Q: What does PBEsol give for Al3Ni as a non-crystalline solid (generated by melt quenching) (remark: not fully relaxed; a learned potential made the glass)?
A: The shortest distance from Ni to the nearest Ni is 2.38 Å, the shortest distance from Ni to the nearest Al is 2.27 Å and the shortest distance from Al to the nearest Al is 2.51 Å.

Task: estimate the PBEsol result for atomic site-swapping disorder in Ni2Al3 (space group P-3m1, #164) (long-range order parameter S = 0.90, with 1 fully ordered and 0 fully disordered).
Answer: shortest distance from Ni to the nearest Ni 2.39 Å, shortest distance from Ni to the nearest Al 2.28 Å and shortest distance from Al to the nearest Al 2.48 Å

Q: What does PBEsol give for atomic site-swapping disorder in NiSi2 (space group Fm-3m, #225) (long-range order parameter S = 0.74, with 1 fully ordered and 0 fully disordered)?
A: The shortest distance from Ni to the nearest Ni is 2.37 Å, the shortest distance from Ni to the nearest Si is 2.17 Å and the shortest distance from Si to the nearest Si is 2.26 Å.